With TASK, we obtain for the tetragonal In4 Rh1(001) surface in P4/mmm (6.0 Å film) a WF of 3.93 eV. Calculations on the tetragonal Ge6 Mg1 Rh4(001) surface in I-42m (13.6 Å film) with HSE06 (remark: doubtful) yield a WF of 5.12 eV. With r2SCAN, we obtain for the orthorhombic C1 Mo1 S1(010) surface in Cmc21 (20.2 Å film) a WF of 4.83 eV. Calculations on the tetragonal Ag4 As2 Ba1(001) surface in P42/mnm (10.7 Å film) with r2SCAN yield a WF of 3.90 eV. Calculations on the rhombohedral Sb3 Sn1(10-11) surface in R-3m (12.3 Å film) with HSE06 yield a WF of 4.34 eV. With PBEsol, we obtain for the (110) surface of HfPdAgAl in F-43m (13.6 Å film) a WF of 4.33 eV. Calculations on a (010) film of Ag1 W5 (about 14 Å thick ({100} on the underlying cubic axes)) with PBEsol yield a WF of 4.47 eV. Calculations on the cubic Al1 Mn1 Ni1 Ru1(110) surface in F-43m (8.2 Å film) with SOGGA yield a WF of 4.69 eV.